Computed values

crystal  space group  system  theory  remark  result
a-Ga-Zn-O (cation ratio Ga:Zn = 1:1)  -  O atom (bonded to 1 Ga and 2 Zn; 3.54 Å from the defect) at interstitial H (charge -1; as a hydroxyl; nearest metals Ga at 2.4 Å, Ga at 2.6 Å, Zn at 2.7 Å, Ga at 2.8 Å and Ga at 2.8 Å)  r2SCAN  not checked against measurements; a learned potential made the glass; metals trap two of the electrons; without the cell's charged background, about 0.2 eV higher per unit of positive charge; with the core hole its sign may differ  initial-state O 1s core-level binding energy shift relative to the O average in the defect-free film -0.08 eV; initial-state ΔBE(O 1s) vs. the same atom without the defect 0.31 eV
reactant-side complex (gas-phase ligand exchange, WH3(O)Cl + AlH3 → WH4(O) + AlH2Cl)  -  calculated as a singlet  PBE0-D3(BJ)//ωB97X-D3(BJ) (ωB97X-V for some structures)  not checked against measurements  enthalpy change from the free reactants at 298 K -124.2 kJ mol⁻¹
SiCl4 adsorbed on Si-terminated C54-TiSi2(111) precovered with 5.9 I per nm²  -  1.36 nm² cell  rev-vdW-DF2  the layer has a lower arrangement that the search missed  longest Cl–Si bond in the adsorbed species 2.04 Å
Ir(111)-(2×2)-O (0.25 ML O in fcc hollows) with 15.7 F per nm² adsorbed  -  removal of one surface atom as IrF3(g), lateral cell area of 1.02 nm²  rev-vdW-DF2//r2SCAN+rVV10  not checked against measurements; a rebuilt layer, which a real surface needn't reach; an upper bound  removal energy of the most easily removed site found, with surface species providing any ligands 3.82 eV
gaseous SbCl3(py)  -  name: trichloro(pyridine)antimony  G0W0@ωB97X-D3(BJ)//ωB97X-D3(BJ)  -  ionization energy of occupied level 1, counted from the highest, degenerate levels grouped 9.6 eV
amorphous WO3  -  reaction W-O + NH3 → W-NH2 + H-O of one molecule with one W-O bond, lowest found in a search over such bonds  PBE0-D3(BJ) on r2SCAN+rVV10 geometries  the same calculation in r2SCAN+rVV10 missed its lab check on reaction energies; a learned potential made the glass; its cells are open ones, with large voids; the search is unsure in glasses with a metal  reaction energy relative to the gas-phase molecule and the pristine glass (negative = exothermic) -0.96 eV
amorphous mixed oxide of indium, gallium and zinc in the atomic proportions 3:2:1  -  Ga atom (neighbours O at 1.86, 1.87 and 1.88 Å; H at 1.57 Å; nearest metal Zn at 3.15 Å; 1.57 Å from the defect) at an O vacancy with one H 3.5 Å away (charge -1; as H on metal; the missing O was bonded to 1 Ga and 3 Zn; the metals nearest to the vacant site are Zn at 1.5 Å, Ga at 1.7 Å, Zn at 2.0 Å, In at 3.3 Å and Ga at 3.5 Å)  LAK on r2SCAN geometries  such values missed their lab check; a learned potential made the glass; metals trap two of the electrons, and in HSE06 such forms are almost never as stable as charge +1  ⁷¹Ga C_Q -14.8 MHz; η (EFG) 0.78
GaAs  F-43m  Zn on Ga's site at the Ga core of the perfect 60° dislocation, Burgers vector 1/2⟨110⟩, line along ⟨110⟩, glide plane (111), core structure: glide set, with a 5/7 ring and a single period, one defect per 16.0 Å of line  dielectric-dependent r2SCAN hybrid on r2SCAN geometries  the same calculation in r2SCAN missed its lab check in Si; includes the potential of a charged line, which depends on the cell  Eb to the dislocation (q = -1, Eb > 0 attractive) 0.34 eV
3C-silicon carbide  F-43m  nitrogen–carbon complex (N_C–C_Si), lowest-energy configuration for each charge state  r2SCAN  not checked against measurements  P_min (q = +1, EF at VBM), lowest principal value of the elastic dipole tensor Pij (P > 0 for expansion) -20.3 eV; intermediate principal value of the force dipole tensor (elastic dipole, positive for dilation of the crystal) in the +1 charge state, EF at the valence band top -20.3 eV; largest elastic dipole eigenvalue at charge +1, Fermi energy at the valence-band maximum (positive if the lattice expands) 3.4 eV
Al/Ru-terminated RuAl(110) with adsorbed CH2NC  -  -  rev-vdW-DF2  -  q_Bader(ads) -0.54 e; work-function difference between the surface with and without the adsorbate, one adsorbate per 1.01 nm² -0.50 eV; highest-frequency harmonic mode of the adsorbate 3088 cm^-1
a single Na adatom on Si(100)-(2×1), with one OH and one H on each dimer, and every OH on the same side of the row  -  -  HSE06+D3(BJ)//r2SCAN+rVV10  the same calculation in r2SCAN+rVV10 missed its lab check on metal adatoms; may depend on the cell and k-mesh  adatom binding energy relative to the free atom (negative = bound) -1.855 eV
O2 on SH/H-terminated Ge(100)-(2×1), one of each per dimer, with the SH groups all on one side of the dimer row  -  associative (non-dissociative) adsorption at 0.78 nm⁻²  r2SCAN+rVV10  at best metastable, as a reacted form is lower in r2SCAN+rVV10  deformation energy of the surface 0.00 eV; molecular deformation energy on adsorption 0.00 eV; interaction energy between the deformed adsorbate and the deformed surface -0.11 eV; nonlocal dispersion component of E_ads -0.07 eV; ΔZPVE upon adsorption 0.01 eV; largest harmonic wavenumber of the adsorbed species 1615 cm^-1